Computed values

B₃Ca₃LiMgN₆ [R3̄m], C incorporated on the N sublattice, 1 of 12 replaced by mBJ -> net spin moment of the cell 1 μB, largest spin moment on one atom 0.311 μB
lonsdaleite (carbon) [P6₃/mmc], neutral vacancy, supercell of 72 atoms by PBEsol (remark: doubtful: the moment doesn't fit the electron count, so bands are partly filled on this k-mesh) -> net spin moment of the cell 1.556 μB, largest spin moment on one atom 0.283 μB
Mn2SeTe [Cm], neutral Se vacancy, 32-atom cell by PBE -> net spin moment of the cell 0.000 μB, largest spin moment on one atom 4.212 μB
Cu2InGaO4 [P-3m1], neutral Ga vacancy, 32-atom cell by PBEsol -> net spin moment of the cell 2.999 μB, largest spin moment on one atom 0.218 μB
Al₃BiO₆ [R3], Ge incorporated on the Bi sublattice, 1 of 4 replaced by PBE+D3(BJ) -> net spin moment of the cell 1 μB, largest spin moment on one atom 0.287 μB
GaAlO3 [R3c], Hg substituting for Ga, 1 in 8 by PBE -> net spin moment of the cell 0.998 μB, largest spin moment on one atom 0.149 μB
Ge₃N₈Si₃ [Pm], neutral Ge vacancy (site 1 of 3), supercell of 28 atoms by RPBE -> net spin moment of the cell 4 μB, largest spin moment on one atom 1.020 μB
InO₃Sc [P6₃/mmc], neutral In vacancy, supercell of 30 atoms by r2SCAN -> net spin moment of the cell 3 μB, largest spin moment on one atom 0.269 μB